Crystal & Space group & Case & Functional & Remark & ⁷³Ge Fermi contact hyperfine interaction [MHz] & Anisotropic ⁷³Ge hyperfine coupling constant b (A∥ = a + 2b) [MHz] \\
\hline
diamond-cubic Ge & Fd$\bar{3}$m & complex formed by a substitutional nitrogen atom and a substitutional carbon atom ($\mathrm{N_{Ge}}$–$\mathrm{C_{Ge}}$), at the measured lattice, charge 0, spin 1/2, about C3v symmetry, nucleus: Ge with 4 Ge at 2.44 to 2.47 Å, 3.54 Å from the atom with the most spin, mean of 3 alike & PBEsol on HSE06 geometries & the isotropic part lacks core polarization & -9.77 & -2.02 \\